Computed values

When monoclinic Cs$_2$Np$_2$PuTe$_6$ (cesium neptunium plutonium telluride) [C2/m, #12] is calculated with r2SCAN+rVV10, the occupation n_5f per Pu atom is 5.2, the centre of gravity of the occupied Pu 5f states with respect to the Fermi energy is -1.42 eV, the occupation n_5s per Te atom is 1.7, the centre of gravity of the occupied Te 5s states with respect to the Fermi energy is -10.47 eV, the occupation n_5p per Te atom is 4.5 and the centre of gravity of the occupied Te 5p states with respect to the Fermi energy is -1.99 eV. We ran DFT-r2SCAN on monoclinic intermetallic TaMo [P2$_1$/m, #11] and found that its occupation n_5d per Ta atom is 3.9, its centre of gravity of the occupied Ta 5d states with respect to the Fermi energy is -2.15 eV, its occupation n_4d per Mo atom is 5.3 and its centre of gravity of the occupied Mo 4d states with respect to the Fermi energy is -2.15 eV. When monoclinic intermetallic Hf$_2$CoGa [P2$_1$/m, #11] is calculated with DFT-r2SCAN, the occupation n_5d per Hf atom is 3.0, the centre of gravity of the occupied Hf 5d states with respect to the Fermi energy is -2.16 eV, the occupation n_3d per Co atom is 7.8, the centre of gravity of the occupied Co 3d states with respect to the Fermi energy is -2.11 eV, the occupation n_4s per Ga atom is 1.2 and the centre of gravity of the occupied Ga 4s states with respect to the Fermi energy is -6.91 eV. We ran DFT-r2SCAN on orthorhombic intermetallic Sr$_2$RhCuAl$_4$ [Amm2, #38] and found that its occupation n_4d per Rh atom is 8.7, its centre of gravity of the occupied Rh 4d states with respect to the Fermi energy is -2.69 eV, its occupation n_3d per Cu atom is 9.7, its centre of gravity of the occupied Cu 3d states with respect to the Fermi energy is -3.67 eV, its occupation n_3p per Al atom is 2.5 and its centre of gravity of the occupied Al 3p states with respect to the Fermi energy is -2.63 eV. When Ti3Cu4In2 [P-3m1] is calculated with DFT-r2SCAN, the occupation n_5p per In atom is 3.0 and the centre of gravity of the occupied In 5p states with respect to the Fermi energy is -3.26 eV. When trigonal USnCl$_6$ (uranium tin chloride) [P$\bar{3}$1c, #163] is calculated with r2SCAN+U, the occupation n_6d per U atom is 2.1, the occupation n_5f per U atom is 2.7, the occupied U 5f band center relative to the valence band maximum is -1.12 eV, the occupation n_5s per Sn atom is 1.9, the occupied Sn 5s band center relative to the valence band maximum is -4.89 eV and the occupation n_5p per Sn atom is 1.2. We ran r2SCAN+rVV10 on cubic MgCd$_3$S$_4$ (magnesium cadmium sulfide) [P$\bar{4}$3m, #215] and found that its occupation n_4d per Cd atom is 10, its occupied Cd 4d band center relative to the valence band maximum is -7.34 eV, its occupation n_3p per S atom is 5.3 and its occupied S 3p band center relative to the valence band maximum is -1.83 eV. When orthorhombic As1 Ni3 Se1 [Pmc2$_1$, #26] is calculated with DFT-r2SCAN, the occupation n_4p per Se atom is 4.5 and the centre of gravity of the occupied Se 4p states with respect to the Fermi energy is -4.86 eV.